HfAu2 [I4/mmm] | DFT (PBEsol) | electronic DOS in a window of about ±0.2 eV centered on the Fermi energy 0.479 states/eV per atom | avg. Fermi velocity vF 3.026 10⁵ m/s